LaFeSi, (100) film, about 8 Å thick (on the ordered crystal's own axes) | DFT (PBEsol) | unit cell dimension a 4.046 Å | b 7.023 Å | mean NN distance 2.431 Å | separation of the outermost nuclei along the surface normal 6.555 Å
elemental iron, (001) slab, approx. thickness 8 Å, Co instead of the outermost Fe | DFT (PBE) (remark: doubtful: the cells may be in different spin or electronic states, so their differences needn't come from the stated change) | work function φ 4.66 eV